Computed values

Calculations on NH₂NH* on N/Ti-terminated TiN(100) with rev-vdW-DF2 yield a d(N_ads–Ti_surf), shortest of 2.03 Å, a longest intra-adsorbate N-H bond length of 1.03 Å and a nitrogen–nitrogen bond length in the adsorbate of 1.45 Å.